DFT results

formula, space group, method, Debye temperature ΘD from the average sound velocity [K]
Ga5As4Sb, Cm, PET-OMAD-S+D3(BJ) (machine-learned potential), 296.8
Rb₂LiAu₃, "P3̄m1, no. 164", PET-MAD-S 1.6 (machine-learned potential), 126.3
Lu₂TaNbO₈, "Immm, no. 71", MACE-MPA-0 (machine-learned potential), 452.6
Al₂Ga₂P₃As, "Amm2, no. 38", r2SCAN meta-GGA, 455.2
SnSi₃CGe₃, "Cm, no. 8", PET-MAD-S 1.6 (machine-learned potential), 428.8
ZrVS₄, "Pc, no. 7", MACE-MPA-0 (machine-learned potential), 337.9
NbTa₂TiO₈, "P1̄, no. 2", MACE-MPA-0 (machine-learned potential), 468.0
Cd₂TeSe, "P4̄m2, no. 115", DFT (PBEsol), 170.3
Hf₄CN₃, "Pm3̄m, no. 221", PET-MAD-S 1.6 (machine-learned potential), 490.8
Y₃In₂N₅, "Immm, no. 71", MACE-MPA-0 (machine-learned potential), 510.4
ScInGe₂O₇, "C2, no. 5", DFT (PBE), 458.0
Ba₄Cl₅F₃, "Pm, no. 6", DFT (PBEsol), 187.1
Y₆TaNbO₁₄, "C2/m, no. 12", MACE-MPA-0 (machine-learned potential), 538.2
Ru2CoNi3Al6, Cmmm, DFT (PBE), 535.0
YScIn₂N₄, "C2/m, no. 12", DFT (PBE), 507.8
NaAgTiWO₆, "R3, no. 146", DFT (PBE), 313.0
Ba₂ZrTiO₆, "Fm3̄m, no. 225", DFT (PBE), 550.8
Be₂Zn₄Te₃Se₃, "Cm, no. 8", PET-OMat-S (machine-learned potential), 271.4
Nb₄C₃N₂, "C2/m, no. 12", PET-OMat-S (machine-learned potential), 548.1
In₃GaAl₂N₆, "Cm, no. 8", MACE-MPA-0 (machine-learned potential), 491.7
Cd₄TeSe₃, "P4̄3m, no. 215", SevenNet-l3i5 (machine-learned potential), 164.2
Cd₂SO, "P4/mmm, no. 123", r2SCAN meta-GGA, 330.5
TaV₃O₈, "C2/m, no. 12", CHGNet 0.3.0 (machine-learned potential), 475.3
Sn₂GeSeTe₂, "P3m1, no. 156", DFT (PBE), 194.2
In₅AlP₆, "Pmm2, no. 25", DFT (PBEsol), 317.6
Y₃InP₃N, "P4/mmm, no. 123", SevenNet-0 (machine-learned potential), 356.6
In₂GaSb₃, "Imm2, no. 44", MACE-MPA-0 (machine-learned potential), 198.7
InGa₂Sb₃, "Cm, no. 8", SevenNet-0 (machine-learned potential), 169.1
WIrO₄, "Cmmm, no. 65", DFT (PBEsol), 435.4
Cs3KCl2I2, I4/mmm, DFT (PBEsol), 117.4
Lu₂GeSiO₇, "Cm, no. 8", MACE-MPA-0 (machine-learned potential), 435.3
KRb₂Au₃Sb₂, "R3̄m, no. 166", PET-MAD-S 1.6 (machine-learned potential), 101.7